Computed values

r2SCAN molecular dynamics gives one impact of a neutral 36 eV Ar atom on graphite(0001) (incident along the normal, on a line that passes 0.70 Å from C at the top and 0.72 Å from C at the top, slab at 0 K, depths below the host's highest atom, negative above it) (remark: one trajectory, not a mean) a depth of the projectile (at 1 fs) of -3.32 Å, a depth of the projectile (at 5.9 fs) of -2.67 Å, a depth of the projectile (at 10.9 fs) of -2.02 Å, a depth of the projectile (at 16.4 fs) of -1.38 Å, a depth of the projectile (at 19 fs) of -1.14 Å and a depth of the projectile (at 25.4 fs) of -0.74 Å.
r2SCAN molecular dynamics gives one impact of a neutral 8 eV He atom on bare W(100) surface (normally incident, aimed 1.19 Å from a top-layer W atom and 1.11 Å from one 1.5 Å deep, substrate temperature 0 K, depths relative to the highest substrate atom, negative above it) (remark: one trajectory, not a mean) a depth of the projectile (at 0.7 fs) of -3.27 Å, a depth of the projectile (at 4 fs) of -2.62 Å, a depth of the projectile (at 7.3 fs) of -1.97 Å, a depth of the projectile (at 10.8 fs) of -1.32 Å, a depth of the projectile (at 14.7 fs) of -0.70 Å and a depth of the projectile (at 19.4 fs) of -0.26 Å.
r2SCAN molecular dynamics gives one impact of a neutral 50 eV Ar atom on clean Si(100)-p(2×2) with buckled dimers (incident at 75° from the normal, on a line that passes 0.90 Å from Si at the top and 1.96 Å from Si 0.7 Å below the top, slab at 0 K, depths below the host's highest atom, negative above it) (remark: one trajectory, not a mean) a depth of the projectile (at 26 fs) of -2.25 Å, a depth of the projectile (at 30.2 fs) of -2.11 Å, a depth of the projectile (at 51.2 fs) of -1.44 Å, a depth of the projectile (at 61.8 fs) of -1.25 Å, a depth of the projectile (at 69.6 fs) of -1.40 Å and a depth of the projectile (at 88.8 fs) of -2.05 Å.
r2SCAN molecular dynamics predicts that one impact of a neutral 5 eV O atom on bare monoclinic HfO2(-111) (incident along the normal, on a line that passes 0.80 Å from O 1.2 Å below the top and 1.59 Å from Hf 1.2 Å below the top, slab at 0 K, depths below the host's highest atom, negative above it) (remark: one trajectory, not a mean) has a depth of the projectile (at 46.1 fs) of 0.54 Å, a depth of the projectile (at 70.5 fs) of 0.59 Å, a depth of the projectile (at 94.2 fs) of 0.92 Å, a depth of the projectile (at 133 fs) of 0.73 Å, a depth of the projectile (at 201.3 fs) of -0.09 Å and a depth of the projectile (at 237 fs) of 0.03 Å.
r2SCAN molecular dynamics gives one impact of a neutral 14.3 eV Xe atom on bare Pt(111) surface (polar angle of incidence 45°, impact parameters of 1.17 Å and 1.94 Å with respect to two first-layer Pt atoms, surface temperature 0 K, depth counted downward from the top host atom) (remark: one trajectory, not a mean) a depth of the projectile (at 1.3 fs) of -4.23 Å, a depth of the projectile (at 16.5 fs) of -3.73 Å, a depth of the projectile (at 30.6 fs) of -3.27 Å, a depth of the projectile (at 44.8 fs) of -2.81 Å, a depth of the projectile (at 59.1 fs) of -2.35 Å and a depth of the projectile (at 74 fs) of -1.92 Å.
r2SCAN molecular dynamics predicts that one impact of a neutral 50 eV Ar atom on structurally reorganized variant of NH₂- and NH-bearing amorphous Si₃N₄ (0° off-normal, 0 K slab, initial line of flight 1.12 Å from N (z = 4.2 Å) and 0.41 Å from Si (z = 5.2 Å), depth z positive into the slab from the outermost host atom) (remark: one trajectory, not a mean; a learned potential made the glass) has a depth of the projectile (at 0.8 fs) of -1.05 Å, a depth of the projectile (at 5 fs) of -0.40 Å, a depth of the projectile (at 9.2 fs) of 0.25 Å, a depth of the projectile (at 13.4 fs) of 0.90 Å, a depth of the projectile (at 17.6 fs) of 1.55 Å and a depth of the projectile (at 21.9 fs) of 2.19 Å.
r2SCAN molecular dynamics predicts that one impact of a neutral 25 eV F atom on bare Ru(0001) (incident along the normal, aimed at a point 0.1 Å from the highest Ru atom, on a line that passes 0.10 Å from Ru at the top and 1.48 Å from Ru 2.0 Å below the top, slab at 0 K, depths below the host's highest atom, negative above it) (remark: one trajectory, not a mean) has a depth of the projectile (at 0.5 fs) of -2.96 Å, a depth of the projectile (at 4.3 fs) of -2.33 Å, a depth of the projectile (at 8 fs) of -1.70 Å, a depth of the projectile (at 12.4 fs) of -1.14 Å, a depth of the projectile (at 14.6 fs) of -1.20 Å and a depth of the projectile (at 20.1 fs) of -1.83 Å.
r2SCAN molecular dynamics predicts that one impact of a neutral 15 eV Ar atom on bare Cu(111) surface (arriving at 90° to the surface plane, directed at a point 0.1 Å from the highest copper atom, line of approach 0.10 Å from top Cu and 1.36 Å from Cu 2.1 Å down from the top, target at 0 K, depths beneath the host's outermost atom, negative toward the vacuum) (remark: one trajectory, not a mean) has a depth of the projectile (at 79.2 fs) of -2.50 Å, a depth of the projectile (at 98 fs) of -3.14 Å and a depth of the projectile (at 116.7 fs) of -3.78 Å.
r2SCAN molecular dynamics predicts that one impact of a neutral 25 eV Ar atom on amorphous SiO₂ surface with a free OH density of 1.4 nm⁻² (incident along the normal, aimed at a point 0.1 Å from the highest Si atom, on a line that passes 1.28 Å from O at the top and 1.96 Å from H 0.1 Å above the top, slab at 0 K, depths below the host's highest atom, negative above it) (remark: one trajectory, not a mean; a learned potential made the glass) has a depth of the projectile (at 65.8 fs) of -1.10 Å, a depth of the projectile (at 80.8 fs) of -1.59 Å and a depth of the projectile (at 95.8 fs) of -2.08 Å.
r2SCAN molecular dynamics gives one impact of a neutral 25 eV H atom on bare Mo(110) surface (arriving at 90° to the surface plane, directed at a point 0.1 Å from the highest molybdenum atom, line of approach 0.10 Å from top Mo and 1.47 Å from Mo 2.1 Å down from the top, target at 0 K, depths beneath the host's outermost atom, negative toward the vacuum) (remark: one trajectory, not a mean; leaves out the loss to the electrons, which may be larger) a depth of the projectile (at 0.1 fs) of -2.81 Å, a depth of the projectile (at 1 fs) of -2.18 Å, a depth of the projectile (at 1.9 fs) of -1.55 Å, a depth of the projectile (at 2.8 fs) of -0.93 Å, a depth of the projectile (at 3.4 fs) of -0.77 Å and a depth of the projectile (at 4.3 fs) of -1.18 Å.
r2SCAN molecular dynamics predicts that one impact of a neutral 25 eV Ar atom on dimerized Si₀.₅Ge₀.₅(100) (2×1) with one Cl adsorbed on every dimer atom (incident along the normal, aimed at a point 0.1 Å from the highest atom, which is Cl, on a line that passes 0.10 Å from Cl 2.0 Å above the top and 0.75 Å from Ge at the top, slab at 0 K, depths below the host's highest atom, negative above it) (remark: one trajectory, not a mean) has a depth of the projectile (at 1.2 fs) of -5.71 Å, a depth of the projectile (at 7.1 fs) of -5.06 Å, a depth of the projectile (at 13 fs) of -4.41 Å, a depth of the projectile (at 19.3 fs) of -3.77 Å, a depth of the projectile (at 25.9 fs) of -3.31 Å and a depth of the projectile (at 38.2 fs) of -3.22 Å.